First-principles data

Crystal, Symmetry, System, Method, Result
Sr3AsSb, Pmmn, "(100) face, 9.5 Å film", HSEsol, ionization potential 3.3 eV
ZrHfCS, R3m, -, r2SCAN, density of states within about 0.2 eV of the Fermi level 0.095 states/eV per atom